- HI adsorbed on Al-terminated θ-CuAl2(001) precovered with 6.8 I per nm², 1.46 nm² cell: rev-vdW-DF2 I–H bond length in the adsorbate 1.64 Å